First-principles data

Al3TaW2 in Cmmm
functional: r2SCAN meta-GGA
wavenumber of the lowest-lying optical phonon at the Brillouin zone centre (negative if imaginary): 96.93 cm^-1